Sr6SnO8 (No. 225), hole carriers
functional: HSE06 + SOC
thermopower S with 1e+18 carriers/cm³ at 600 K: 811 uV/K
thermopower S with 1e+19 carriers/cm³ at 600 K: 613 uV/K
thermopower S with 1e+20 carriers/cm³ at 600 K: 415 uV/K
thermopower S with 1e+21 carriers/cm³ at 600 K: 223 uV/K

Ge3As2Se6 (R-3m), electrons
functional: r2SCAN + SOC
remark: The undoped crystal's own electrons and holes change the coefficient by 10 μV/K or more up to 10¹⁹ per cm³ at 600 K and up to 10²⁰ at 900 K, and the second set's often at heavier doping and lower temperature too. Those values, of which some even have their sign reversed, hang on the gap, and on giving electrons and holes the same relaxation time. r2SCAN usually makes a gap too narrow. HSE06 gives these bands a gap of 0.54 eV
thermopower S with 1e+21 carriers/cm³ at 600 K: -98 uV/K

Rb2B12H12 (Fm-3), holes
functional: HSE06 + SOC
remark: The holes are so heavy that they may hop rather than move in bands, which the calculation assumes
thermopower S with 1e+18 carriers/cm³ at 600 K: 962 uV/K
thermopower S with 1e+19 carriers/cm³ at 600 K: 764 uV/K
thermopower S with 1e+20 carriers/cm³ at 600 K: 566 uV/K
thermopower S with 1e+21 carriers/cm³ at 600 K: 369 uV/K

AlOCl (Pmmn), holes
functional: HSE06 + SOC
thermopower S with 1e+18 carriers/cm³ at 600 K: 790 uV/K
thermopower S with 1e+19 carriers/cm³ at 600 K: 592 uV/K
thermopower S with 1e+20 carriers/cm³ at 600 K: 395 uV/K
thermopower S with 1e+21 carriers/cm³ at 600 K: 210 uV/K

14H-SiC (No. 156), hole carriers
functional: HSE06 + SOC
thermopower S with 1e+18 carriers/cm³ at 600 K: 691 uV/K
thermopower S with 1e+19 carriers/cm³ at 600 K: 493 uV/K
thermopower S with 1e+20 carriers/cm³ at 600 K: 297 uV/K
thermopower S with 1e+21 carriers/cm³ at 600 K: 127 uV/K

Ta2NiSe7 (No. 12), hole carriers
functional: r2SCAN + SOC
remark: The undoped crystal's own electrons and holes change the coefficient by 10 μV/K or more up to 10²⁰ per cm³ at 300 K, up to 10²¹ at 600 K and up to 10²¹ at 900 K, and the second set's often at heavier doping and lower temperature too. Those values, of which some even have their sign reversed, hang on the overlap, and on giving electrons and holes the same relaxation time. r2SCAN can close a real gap. HSE06 gives these bands no gap
thermopower S with 1e+18 carriers/cm³ at 600 K: 2 uV/K
thermopower S with 1e+19 carriers/cm³ at 600 K: 3 uV/K
thermopower S with 1e+20 carriers/cm³ at 600 K: 7 uV/K

ZnS (P3m1), electrons
functional: r2SCAN + SOC
thermopower S with 1e+18 carriers/cm³ at 600 K: -374 uV/K
thermopower S with 1e+20 carriers/cm³ at 600 K: -60 uV/K

Zn4In2O7 (No. 194), conduction electrons
functional: r2SCAN + SOC
thermopower S with 1e+20 carriers/cm³ at 600 K: -60 uV/K

YAsTe (No. 62), hole carriers
functional: r2SCAN + SOC
remark: The undoped crystal's own electrons and holes change the coefficient by 10 μV/K or more up to 10²¹ per cm³ at 300 K, up to 10²¹ at 600 K and up to 10²¹ at 900 K, and the second set's often at heavier doping and lower temperature too. Those values, of which some even have their sign reversed, hang on the overlap, and on giving electrons and holes the same relaxation time. r2SCAN can close a real gap. HSE06 gives these bands no gap
thermopower S with 1e+21 carriers/cm³ at 600 K: 1 uV/K

6H-ZnSe (P63mc), holes
functional: HSE06 + SOC
thermopower S with 1e+18 carriers/cm³ at 600 K: 585 uV/K
thermopower S with 1e+19 carriers/cm³ at 600 K: 387 uV/K
thermopower S with 1e+20 carriers/cm³ at 600 K: 197 uV/K
thermopower S with 1e+21 carriers/cm³ at 600 K: 71 uV/K

Hf3Ir5B2 (No. 127), hole carriers
functional: r2SCAN + SOC
remark: The undoped crystal's own electrons and holes change the coefficient by 10 μV/K or more up to 10²¹ per cm³ at 300 K, up to 10²¹ at 600 K and up to 10²¹ at 900 K, and the second set's often at heavier doping and lower temperature too. Those values, of which some even have their sign reversed, hang on the overlap, and on giving electrons and holes the same relaxation time. r2SCAN can close a real gap. HSE06 gives these bands no gap
thermopower S with 1e+21 carriers/cm³ at 600 K: -3 uV/K

Sr5Bi2OS (No. 123), conduction electrons
functional: HSE06 + SOC
thermopower S with 1e+18 carriers/cm³ at 600 K: -484 uV/K
thermopower S with 1e+19 carriers/cm³ at 600 K: -290 uV/K
thermopower S with 1e+20 carriers/cm³ at 600 K: -126 uV/K
thermopower S with 1e+21 carriers/cm³ at 600 K: -64 uV/K

Ba2AlTe4 (No. 11), conduction electrons
functional: r2SCAN + SOC
remark: The undoped crystal's own electrons and holes change the coefficient by 10 μV/K or more up to 10²¹ per cm³ at 300 K, up to 10²¹ at 600 K and up to 10²¹ at 900 K, and the second set's often at heavier doping and lower temperature too. Those values, of which some even have their sign reversed, hang on the overlap, and on giving electrons and holes the same relaxation time. r2SCAN can close a real gap. HSE06 gives these bands no gap
thermopower S with 1e+20 carriers/cm³ at 600 K: 0 uV/K

C14 HfAl2, conduction electrons
functional: HSE06 + SOC
thermopower S with 1e+18 carriers/cm³ at 600 K: -2 uV/K
thermopower S with 1e+19 carriers/cm³ at 600 K: -3 uV/K
thermopower S with 1e+20 carriers/cm³ at 600 K: -7 uV/K

köttigite (Zn3(AsO4)2·8H2O), hole carriers
functional: HSE06 + SOC
remark: The holes are so heavy that they may hop rather than move in bands, which the calculation assumes
thermopower S with 1e+18 carriers/cm³ at 600 K: 770 uV/K
thermopower S with 1e+19 carriers/cm³ at 600 K: 571 uV/K
thermopower S with 1e+20 carriers/cm³ at 600 K: 373 uV/K
thermopower S with 1e+21 carriers/cm³ at 600 K: 176 uV/K

CuScOSe (No. 129), conduction electrons
functional: HSE06 + SOC
thermopower S with 1e+18 carriers/cm³ at 600 K: -748 uV/K
thermopower S with 1e+19 carriers/cm³ at 600 K: -549 uV/K
thermopower S with 1e+20 carriers/cm³ at 600 K: -352 uV/K
thermopower S with 1e+21 carriers/cm³ at 600 K: -163 uV/K